Simulation summary

crystal	case	method	remark	defect formation enthalpy with the Fermi energy at midgap [eV]	preferred defect charge q with the electron chemical potential at mid-gap [e]
1T-HfS2	B_Hf center, μ_i = μ_i(pure element) for every species	rev-vdW-DF2 with HSE06 band edges	not checked against measurements	5.34	-1